Task: estimate the HSE03 result for a free-standing 2D crystal of HfZrSe4 [P2_1/m] (2-layer-thick film).
Answer: electron affinity 5.04 eV

Q: What does r2SCAN+D4 give for the (11-20) face of wurtzite AlN (film 6.3 angstroms in thickness)?
A: The E_surf is 2.70 J/m².

Q: What does DFT (PBE) give for the (010) face of TiPtSi2 [Pmc2_1] (film 14.0 angstroms in thickness)?
A: The average DOS within approximately ±0.2 eV of the Fermi level is 0.615 states/eV per atom.

Q: What does DFT (PBE) give for the (110) face of AuInSn [I4mm] (film 7.0 angstroms in thickness)?
A: The E_surf is 0.31 J/m².

Task: estimate the DFT (PBE) result for NiPt [P-6m2].
Answer: lattice parameter a 2.721 Å, lattice parameter c 4.247 Å, density 15.47 g/cm^3, avg. NN distance rNN 2.641 Å and separation of the closest pair of atoms 2.641 Å

Q: What does revTPSS give for a Te-on-I substitution (site 1 of 5) in Pb3BrI5 [P3m1] (1 out of 20)?
A: The total magnetization of the cell is 1 μB and the largest atomic spin magnetic moment is 0.265 μB.

Q: What does PBE+D3(BJ) give for a Hg-on-B substitution in kotoite-type Mg3B2O6 (25% Hg doping)?
A: The total magnetization of the cell is 1 μB and the largest atomic spin magnetic moment is 0.197 μB.

Task: estimate the DFT (PBE) result for the (100) face of Al5P3Sb2 [I-4m2] (film 8.1 angstroms in thickness) (remark: doubtful: it includes the strain energy of another functional's geometry).
Answer: E_surf 0.67 J/m²

Task: estimate the rev-vdW-DF2 result for the (001) face of S-phase MgCuAl2 (film 10.6 angstroms in thickness).
Answer: WF 4.33 eV

Task: estimate the DFT (PBEsol) result for Sn2Pb6Se5S3 [Pm].
Answer: volume 26.8 Å³ per atom

Task: estimate the DFT-LDA result for a free-standing 2D crystal of SnSb2Te4 [R-3m] (2-layer-thick film).
Answer: electron affinity 4.60 eV

Task: estimate the DFT (PBE) result for a neutral N vacancy (site 6 of 8) in GeSi5N8 [Pm] (28-atom cell).
Answer: average nearest-neighbor outward relaxation at the defect site -0.032 Å and largest atomic shift in the host crystal 0.046 Å

Q: What does DFT (PBE) give for the (010) surface of TiSnO4 [Cmmm] (10.1 Å film)?
A: The avg. NN distance rNN is 1.982 Å, the vertical distance between the film's topmost and bottommost nuclei is 9.077 Å and the separation of the closest pair of atoms is 1.861 Å.

Q: What does r2SCAN meta-GGA give for the (11-20) face of Al5P3N2 [R3m] (film 7.2 angstroms in thickness) (remark: doubtful: it includes the strain energy of another functional's geometry)?
A: The E_surf is 0.55 J/m².

Task: estimate the DFT (PBE) result for TiW4 [C2/m].
Answer: average DOS within approximately ±0.2 eV of the Fermi level 0.617 states/eV per atom

Q: What does DFT (PBEsol) give for AlGaO3 [R-3]?
A: The VRH shear modulus G is 117.2 GPa, the Young's modulus E in the Hill approximation is 300.6 GPa, the c11 is 422.5 GPa, the c12 is 166.5 GPa, the c13 is 125.4 GPa and the c33 is 398.4 GPa.

Q: What does DFT (PBE) give for a Mo-on-Ta substitution in TaNbO5 [Pm] (1 out of 4) (remark: doubtful: it includes the strain energy of another functional's geometry)?
A: The substitution energy E_sub is 3.55 eV.

Task: estimate the r2SCAN meta-GGA result for the (11-20) face of GaBSb2 [R3m] (film 8.0 angstroms in thickness) (remark: doubtful: it includes the strain energy of another functional's geometry).
Answer: E_surf 0.51 J/m²

Task: estimate the DFT (PBEsol) result for the (100) face of Cu2Sb-type MnAlGe (film 3.8 angstroms in thickness).
Answer: E_surf 1.62 J/m²

Task: estimate the SCAN result for neutral antisite S on the Se sublattice (site 2 of 3) in ZrPtSSe3 [P3m1] (supercell of 24 atoms).
Answer: average DOS within approximately ±0.4 eV of the Fermi level 0.095 states/eV per atom

Q: What does MACE-MPA-0 (machine-learned potential) give for an Al-on-Si substitution (site 1 of 2) in La2Pt3AuSi4 [C2] (1 out of 12)?
A: The substitution energy E_sub is -0.17 eV.

Q: What does PET-OMat-S (machine-learned potential) give for Ta4C3P [Pm-3m]?
A: The bulk modulus B0 is 259 GPa.

Q: What does DFT-LDA give for rock-salt EuO?
A: The magnetization M is 3.50 μB per atom.
As measured, it has a saturation moment per atom of 3.4 μB (ground state).

Task: estimate the LAK result for the (010) face of BaNCSCl [P2_1/m] (film 4.6 angstroms in thickness) (remark: doubtful: it includes the strain energy of another functional's geometry).
Answer: E_surf 0.29 J/m²